First-principles data

r²SCAN predicts that neutral O in an interstitial position in ordered Sr0.5Ca0.5Y2S4 in R3m, #160 (28 atoms per supercell) has a largest shift of a host atom of 1.613 Å.
r²SCAN predicts that the (10-10) surface of AuRhO2 in P63/mmc (8.0 Å film) has a surface energy of 1.23 J/m2.